Computed values

With HSE06 on r²SCAN geometries, we obtain for an O atom (neighbours Zn at 1.98 Å (which has 4 O), Zn at 2.18 Å (4 O), In at 2.21 Å (6 O), In at 2.25 Å (6 O); 1.75 Å from the defect) at an O vacancy holding one H (charge +1; as H on metal; the missing O was bonded to 1 In, 1 Ga and 2 Zn; nearest metals Ga at 1.9 Å, Zn at 2.0 Å, In at 2.1 Å, Zn at 2.6 Å and Ga at 3.5 Å) in InGaZnO₄ (amorphous, quench rate = 270 K/ps) (remark: such values missed their lab check; a learned potential made the glass) a quadrupole coupling C_Q of ¹⁷O of -3.86 MHz and a field-gradient asymmetry η of 0.47.
Calculations on an O atom (bonded to 2 In and 2 Zn; 3.69 Å from the defect) at interstitial H (charge -1; as a hydroxyl; nearest metals Zn at 2.4 Å, Zn at 2.6 Å, In at 2.7 Å, In at 2.7 Å and Zn at 2.8 Å) in amorphous mixed oxide of indium, gallium and zinc in the atomic proportions 2:1:3 with HSE06 on r²SCAN geometries (remark: such values missed their lab check; a learned potential made the glass; it may ionize in a larger cell; metals trap two of the electrons, and in HSE06 such forms are almost never as stable as charge +1; includes a lasting rearrangement of the glass) yield a quadrupole coupling C_Q of ¹⁷O of 3.50 MHz.
With HSE06 on r²SCAN geometries, we obtain for an O atom (bonded to 4 Zn at 1.91 to 2.05 Å) in amorphous In-Zn-O with In:Zn = 1:3 (quenched structure 4, no defects) (remark: such values missed their lab check; a learned potential made the glass; the sign means little, as η is near 1) a quadrupole coupling C_Q of ¹⁷O of 2.81 MHz.
Calculations on an O atom (bonded to 3 Ga; 3.60 Å from the defect) at interstitial H (charge +1; as a hydroxyl; nearest metals Ga at 2.5 Å, Ga at 2.5 Å, Zn at 2.6 Å, Zn at 2.9 Å and Ga at 3.1 Å) in amorphous Ga-Zn-O with Ga:Zn = 5:1 with r²SCAN (remark: such values missed their lab check; a learned potential made the glass) yield a quadrupole coupling C_Q of ¹⁷O of 5.21 MHz and a field-gradient asymmetry η of 0.56.